{"compound": "rhombohedral Bi2Se3", "space_group": "R-3m", "system": "-4.5% uniaxial strain along [0001], other dimensions held", "method": "r2SCAN+D3(BJ)", "mean distance to the nearest neighbour [Å]": 2.883, "shortest distance from Bi to its first shell of neighbours [Å]": 2.841, "longest distance from Bi to its first shell of neighbours [Å]": 3.050}
{"compound": "Mn2Ge", "space_group": "P63/mmc", "system": "+1% biaxial strain in the (0001) plane, other dimensions held", "method": "DFT (r2SCAN)", "mean distance to the nearest neighbour [Å]": 2.531, "shortest distance from Ge to its first shell of neighbours [Å]": 2.476, "longest distance from Ge to its first shell of neighbours [Å]": 2.806}
{"compound": "Au₃BiSe₄ (gold bismuth selenide)", "space_group": "C2/m", "system": "on the lattice of Ag3BiSe4", "method": "DFT-PBEsol", "mean distance to the nearest neighbour [Å]": 2.627, "mean distance from the Au site to its first shell of neighbours [Å]": 2.665}
{"compound": "ordered KCuSe₀.₂₅S₀.₇₅", "space_group": "Imm2", "system": "+2.4% biaxial strain in the (010) plane, other dimensions held", "method": "hybrid DFT (HSE06)", "mean distance to the nearest neighbour [Å]": 2.700, "shortest distance from Cu to its first shell of neighbours [Å]": 2.306, "longest distance from Cu to its first shell of neighbours [Å]": 2.501}
{"compound": "InGa₅NPBi₄", "space_group": "Pmm2", "system": "on the lattice of InGa5NPSb4", "method": "DFT (r2SCAN)", "mean distance to the nearest neighbour [Å]": 2.329, "mean distance from the Bi site to its 4 nearest neighbours [Å]": 2.695}
{"compound": "lithium hexafluorotantalate (LiTaF₆)", "space_group": "C2/m", "system": "on the lattice of LiVF6", "method": "DFT (r2SCAN)", "mean distance to the nearest neighbour [Å]": 1.904, "mean distance from the Ta site to its 6 nearest neighbours [Å]": 1.900}
{"compound": "ZrRu2Si", "space_group": "Fm-3m", "system": "on the lattice of TiRu2Si", "method": "DFT (r2SCAN)", "mean distance to the nearest neighbour [Å]": 2.584, "mean distance from the Zr site to its 8 nearest neighbours [Å]": 2.584}
{"compound": "ZrPbTe (zirconium lead telluride)", "space_group": "P4/nmm", "system": "on the lattice of ZrGeTe", "method": "DFT-PBEsol", "mean distance to the nearest neighbour [Å]": 2.835, "mean distance from the Pb site to its 8 nearest neighbours [Å]": 2.861}